With harmonic transition-state theory on r2SCAN+rVV10//rev-vdW-DF2, we obtain for Ti(CH₃)Cl* → TiCl* + CH₃* on Si-terminated C54-TiSi₂(111) (remark: the same calculation in rev-vdW-DF2 missed its lab check on barriers) a decadic logarithm of the forward rate coefficient in s⁻¹ at 200 °C of 11.6, a decadic logarithm of the forward rate coefficient in s⁻¹ at 300 °C of 11.8, a decadic logarithm of the forward rate coefficient in s⁻¹ at 400 °C of 12.0 and a log10 of the reverse rate constant in s⁻¹ at 300 °C, per site at unit coverages of 8.1. With GGA-PBEsol, we obtain for a (100) superlattice of rutile TiO2 and SnO2 (5 and 1 cation planes in turn, stress-free, space group P2, the ideal rutile cell's axes) (remark: not checked against measurements; the rutile cell can't hold a distortion that may lower it; functionals disagree on whether it's polar; the cell is polar, so this may be a frozen ferroelectric's response; undoped rutile TiO2 comes out much too soft) a polarization P from ionic displacements and formal charges of 13.6 μC cm⁻². Calculations on gaseous Rh(SiH3)(CO)3 (name: tricarbonyl(silyl)rhodium) with ωB97M-V//ωB97X-D3(BJ) (remark: not checked against measurements) yield a vertical IP of 8.52 eV, an adiabatic IE of 8.07 eV, a vertical electron affinity of 1.12 eV, an EA_adiab of 1.47 eV and an E(neutral) − E(anion) at the anion's equilibrium geometry of 2.34 eV. Calculations on one H2 molecule in a-SiO_x with x = 1.5 (simulation cell: Si₄₄O₆₆) (at the minimum-energy site of one simulation cell, centre 3.05 Å from the closest atom of the guest-free glass, closest contact H···O = 2.89 Å) with PBE0-D3(BJ) on r2SCAN+rVV10 geometries (remark: not checked against measurements; the glass is a bond-switching model) yield an E_sol (vs. free gas, < 0 if bound) of -0.16 eV. With r2SCAN+rVV10 on r2SCAN geometries, we obtain for an Ru atom dissolved interstitially in amorphous La₂O₃ (defect charge +2, ensemble average over cells) (remark: not checked against measurements; a learned potential made the glass; a lower path may be missing; a saddle is unconfirmed; may be too low, as a lower state was found) a barrier to diffuse 10 Å from its lowest-energy site of 5.43 eV. With r2SCAN+rVV10, we obtain for Mo adatom (single) on Mo(110), top layer Mo_3Sn in composition (remark: this method missed its lab check on metal adatoms; the added element's arrangement is assumed) an Ead, free-atom reference (negative for exothermic adsorption) of -4.056 eV. Calculations on SiH₂CH₃* → SiHCH₃* + H* on the Si-terminated CoSi₂(111) surface with optB88-vdW//rev-vdW-DF2 (remark: the same calculation in rev-vdW-DF2 missed its lab check) yield an ETS − EIS, with the adsorbed reactant as initial state of 0.19 eV. Calculations on bis(ethylbenzene)molybdenum adsorbed on a full inhibitor layer of (dimethylamino)trimethylsilane (bound by SiMe3(NMe2) + H* → SiC3H9* + C2H7N; 2.8 per nm²), less one molecule per cell, on amorphous SiO₂ film surface with an areal OH density of 4.1/nm² (supercell area of 1.45 nm²) with ωB97M-V//r2SCAN+rVV10 (remark: not checked against measurements; one patch of a glass that a learned potential made; the slab has a lower form) yield a molecular ΔE_ads (negative for binding) of -0.99 eV. With ωB97X-D3(BJ) (ωB97X-V for some structures), we obtain for the formation of W(OH)₂F₄ from WOF₄ and H₂O via gas-phase addition a ΔS‡ (298 K, 1 bar, singlet path, vs. separated reactants) of -143.2 J/(mol K) and a ΔE_ZPE (singlet TS minus separated reactants) of -1.2 kJ/mol. Calculations on the reaction AlEt3 → C6H14Al* + H* (by C-H scission; AlEt3 = triethylaluminium) on bare W(110) (1.13 nm² cell) with r2SCAN+rVV10 yield a dTS(C–H) of the bond cleaved in the reaction of 1.61 Å and a lower bound on the imaginary frequency of the transition state of 837 cm⁻¹. Calculations on an ordered monolayer of the carboxylic acid C11H5F17O2 (R-COOH → RCOO* + ½ H2, R = 1H,1H,2H,2H-perfluorodecyl) on pristine Cu(111) (3.04 molecules per square nanometre, with 1 in the computational cell) with BEEF-vdW on rev-vdW-DF2 geometries (remark: this kind of calculation missed its lab check; such changes were mostly too negative) yield a work function shift ΔΦ on coating of 1.03 eV. With HSE, we obtain for Hf-site Al in the TiN(111)/o-phase Hf₀.₅Zr₀.₅O₂/TiN(111) capacitor enriched in O by 5.6 atoms/nm² (o-phase Hf₀.₅Zr₀.₅O₂, distance to outer electrode plane 7.8 Å (interface 1), site CN = 7 (O), 6.3×10¹³ cm⁻²) (remark: one site in one model; run without spin; a hybrid's energy for a metal is a doubtful reference; not checked against measurements) a ΔEf at the electrode EF, fcc Al and hcp Hf as chemical-potential references of 1.11 eV. Calculations on an O atom (bonded to 3 In and 1 Zn; 3.34 Å from the defect) at an O vacancy (charge 0; the missing O was bonded to 1 In and 3 Zn; nearest metals In at 1.5 Å, Zn at 1.7 Å, Zn at 2.4 Å, Zn at 2.4 Å and In at 3.4 Å) in a-InZnO (In:Zn = 1:1) with r²SCAN (remark: not checked against measurements; a learned potential made the glass; with the core hole its sign may differ) yield an O 1s XPS binding energy shift (initial-state approximation) referenced to the mean of all O sites in the defect-free film of 0.37 eV and a ΔEB(O 1s, initial state) with respect to the same site in the defect-free cell of -0.17 eV. Calculations on the reaction FeO(OH)(g) + e⁻ → FeO(g) + OH⁺(g) + 2e⁻ with r2SCAN-D4//ωB97X-D3(BJ) (remark: not checked against measurements; a ground state's spin is unsure) yield a thermochemical threshold at 0 K of 16.79 eV. Calculations on Li on Zn's site next to interstitial H in InGaZnO4 in P2/m (with its cations ordered, net spin 1 μB at charge +1 and 0 μB at charge 0) with HISS + one-dimensional multiphonon theory with HSE06 coupling (remark: from an extrapolated curve; such values missed their lab check badly, and real capture can be far faster) yield a σp (direct multiphonon, 300 K, q = 0) of 1.5e-15 cm². Calculations on the gas-phase dissociation GaH3(PMe3)⁻ (in loosely held pieces) → GaH2(PMe3)⁻ + H with ωB97M-V//ωB97X-D3(BJ) (remark: not checked against measurements; the ion is at best metastable; a dipole-bound anion wouldn't show in this basis) yield a dissociation energy D_0 of 2.34 eV. With LAK on r2SCAN geometries, we obtain for Te-substituted GaAs (F-43m, 1.56% Te occupancy on the As site, 3.4×10²⁰ cm⁻³) (without spin-orbit coupling, periodic arrangement of neutral dopant atoms, undoped bulk r2SCAN cell dimensions) (remark: not checked against measurements) a ΔE_VBM (doped minus undoped, host cores aligned) of -0.026 eV, a retained spectral weight at the valence band maximum (VBM) of 99 %, a percentage contribution of tellurium to the valence band maximum (VBM) of 1.2 %, a doping-induced conduction band edge shift (aligned at the host cores) of -0.018 eV, a conduction-band-edge spectral weight after doping of 99 % and a projection of the CBM state onto Te of 0.4 %. With r²SCAN, we obtain for Al on Ga's site next to interstitial H in wurtzite GaN in P63mc (charge +1, Cs symmetry, local vibrational mode: the highest of 6, mainly a stretch of N-H) an ω_harm of 3549 cm⁻¹, an ω_harm (defect H → D) of 2582 cm⁻¹ and a ν̃_harm (¹⁴N → ¹⁵N at an N 1.01 Å from the defect H) of 3542 cm⁻¹. Calculations on the gas-phase dissociative ionization e⁻ + WOCl4(PMe3) → WOCl3(PMe3) + Cl⁺ + 2 e⁻ with r2SCAN-D4//ωB97X-D3(BJ) (remark: not checked against measurements) yield a thermochemical threshold at 0 K of 15.46 eV. With PBE0-D3(BJ)//ωB97X-D3(BJ), we obtain for the gas-phase dissociative ionization e⁻ + YO(OH) → YO⁺ + OH + 2 e⁻ (remark: not checked against measurements) a thermochemical threshold at 0 K of 10.58 eV. Calculations on Hf(C₂H₃O₂)(OH)₄(H₂O)⁻ (aq) (octahedral, singlet, ligand bound by 1 carboxyl O; ligand, in any protonation state: acetate) with ωB97M-V/SMD//B3LYP-D4 with no outer waters yield an IAO net charge q(Hf) of 1.67 e, an intrinsic atomic orbital charge on the acetate ligand of -0.62 e, an IAO charge per coordinated OH group (avg.) of -0.53 e, an IAO charge on the water ligand of 0.07 e and a highest IAO charge on any H atom of 0.420 e. With r2SCAN+rVV10//rev-vdW-DF2, we obtain for the reaction NiCl* → Ni* + Cl* on Ni(111) (remark: the same calculation in rev-vdW-DF2 missed its lab check) an ETS − EIS, with the adsorbed reactant as initial state of 0.14 eV. With rev-vdW-DF2, we obtain for an ordered monolayer of the aminosilane C8H21NSi (O-H* + R-SiMe2(NMe2) → O-SiMe2R* + HNMe2, R = butyl) on hydroxylated α-Al₂O₃(0001) surface with 15.3 bridging OH groups per nm² (2.56 molecules per square nanometre, with 2 in the computational cell) a number of gauche dihedrals in the tail chains of 0 per cell, a mean count of surface attachment bonds of 1 per molecule and a mean d(Si_mol–O_surf) of 1.67 Å. With PBE0-D3(BJ)//ωB97X-D3(BJ), we obtain for dissociative electron capture by gaseous ReO₂(OH) to form the ReO₂⁻ anion and neutral OH (remark: not checked against measurements) a thermochemical threshold at 0 K of 2.69 eV. Calculations on the reaction AsFBr(g) + e⁻ → AsBr⁺(g) + F(g) + 2e⁻ with CCSD(T)//ωB97X-D3(BJ) (remark: not checked against measurements) yield a thermochemical threshold at 0 K of 13.02 eV. Calculations on (Lu, Ta)-codoped t-ZrO₂ (P42/nmc) with dopants on 6.25% and 6.25% of cation sites, respectively (fully relaxed, single Zr₂₈Lu₂Ta₂O₆₄ SQS) with r2SCAN+rVV10 yield an effective coordination number around Lu of 7.6, an average bond length lav of Lu of 2.275 Å, an effective coordination number around Zr of 6.7, an average bond length lav of Zr of 2.153 Å, an effective coordination number around Ta of 4.9 and an average bond length lav of Ta of 1.961 Å. With LAK on r2SCAN geometries, we obtain for an In atom (bonded to 4 O; 3.27 Å from the defect) at interstitial H (charge +1; as a hydroxyl; nearest metals Zn at 2.4 Å, Zn at 2.6 Å, In at 2.7 Å, In at 2.9 Å and Zn at 3.0 Å) in amorphous 5:1:6 indium-gallium-zinc oxide (remark: such values missed their lab check, which had only other elements; a learned potential made the glass) a ¹¹⁵In NQCC (C_Q) of -166 MHz. Calculations on F on O's site next to interstitial H in HfZrO4 in Pc (polar orthorhombic phase, Hf and Zr in alternate (001) planes, charge 0, on the O site with 2 Zr at 2.04 to 2.16 Å and 1 Hf at 2.13 Å, atom: O with 2 Zr at 2.14 to 2.15 Å and 2 Hf at 2.16 to 2.27 Å, 4.3 Å from the defect) with PBEsol ΔSCF on r2SCAN geometries (remark: such values missed their lab check) yield an oxygen 1s core-electron binding energy minus its value at the same site in the defect-free lattice of 0.22 eV and an O 1s core-level binding energy shift relative to the average over O sites in the perfect crystal of 0.45 eV. With HISS, we obtain for the oxygen vacancy complexed with nitrogen in the vicinity of the interface of amorphous Al₂O₃ with bixbyite-type In₂O₃(001) (1.9 Å into the a-Al₂O₃ from interface 1) (remark: one site in one model; shallow levels aren't counted) an energetically favored charge state for a Fermi energy at the top of the bixbyite In₂O₃ valence band of 3 e and a stable defect charge at EF − E_VBM = Eg in bixbyite In₂O₃ of 0.00 e. With HSE06 ΔSCF, we obtain for a C atom (bonded to 1 H at 1.10 Å and 3 Si at 1.92 to 1.96 Å; bonded to the added H; 3.9 Å into the 4H-SiC from the interface at the Si face (0001) of 4H-SiC) at interstitial H (charge +1; 4.5 Å into the 4H-SiC from the interface at the Si face (0001) of 4H-SiC) in a stack of nitrided 4H-SiC/SiO₂ stack with (0001) and (000-1) interfaces (remark: atoms' shifts narrowly missed their lab check; one small model of the interface) a C 1s core-level shift (CLS) referenced to the average binding energy inside the 4H-SiC with the defect absent of 1.55 eV. Calculations on N on O's site in amorphous Ga-Zn oxide (Ga:Zn = 5:1) (at an O site originally bonded to Ga at 1.82 Å, Ga at 1.84 Å, Ga at 1.95 Å) with HSE06 (relaxed in HSE06) (remark: a learned potential made the glass; not checked against measurements, and a related check on crystals missed; the RPA puts such levels lower in energy; one site in one model; may include the glass's own relaxation; includes a lasting rearrangement of the glass) yield a (+1/-1) thermodynamic transition level below the conduction band edge of 0.80 eV. With LAK ΔSCF on r2SCAN geometries, we obtain for a Hf atom (bonded to 5 O at 1.88 to 2.15 Å; bonded to the added O; 3.4 Å into the amorphous HfO2 from the electrode's outer plane) at interstitial O (4.3 Å into the amorphous HfO2 from the electrode's outer plane) in a stack of TiN(001)/a-HfO₂/TiN(001) (+5.2 O/nm²) (remark: atoms' shifts narrowly missed their lab check; one small model of the interface; the stack has a lower, rebuilt form; includes a wider rearrangement of the stack; atoms move off their sites; the oxide's binding energies are probably too high) a Hf 4f binding energy relative to gas-phase HfF₄ (solid referenced to the Fermi level, gas to the vacuum level) of -9.30 eV.